Calculated properties

1. In-Ga-Zn oxide (amorphous, 4:1:1 metal atomic ratio), In atom (bonded to 6 O; 2.76 Å from the defect) at an O vacancy holding two H (charge +2; as one H on metal and a hydroxyl; the missing O was bonded to 3 In; nearest metals In at 2.1 Å, In at 2.1 Å, In at 2.2 Å, In at 3.0 Å and In at 3.5 Å): DFT-r2SCAN (remark: not checked against measurements; a learned potential made the glass; the structure isn't a minimum in HSE06; without the cell's charged background, about 0.2 eV higher per unit of positive charge; with the core hole its sign may differ) initial-state ΔBE(In 1s) vs. the In mean in the defect-free film 0.75 eV, initial-state indium 1s core-electron binding energy minus that of the same atom without the defect 0.07 eV